r2SCAN+rVV10 predicts that Hg5Se2Te3 (R3m) (+0.75% uniaxial strain along [1-100]) has a calculated band gap of 0.00 eV. r2SCAN gives In2GaAl2P5 (R3m) a volume of 22.5 Å³ per atom. PET-OMat-S (machine-learned potential) gives BCd2 (P-3m1, No. 164) a volume of 16.7 Å³ per atom. PBEsol predicts that IrRhW2 (Cmmm, No. 65) (remark: without LO-TO splitting) has a highest zone-center phonon of 224 cm⁻¹. HSE06 predicts that HfPtGe (Pnma) (remark: doubtful: it includes the strain energy of another functional's geometry) has a formation energy of -1.07 eV per atom. r2SCAN predicts that CdMg4S4Se (I-4m2, No. 119) has a density of 2.897 g/cm³, a mean distance to the nearest neighbour of 2.476 Å, a lattice constant a of 4.080 Å, a lattice constant c of 28.71 Å and a mean distance from the Mg site to its 4 nearest neighbours of 2.484 Å. r2SCAN predicts that Al2AsGa2N3 (P3m1, No. 156) has a volume of 14.2 Å³ per atom. revTPSS predicts that Al2PbS4 (I422, No. 97) has a formation energy of -0.98 eV per atom.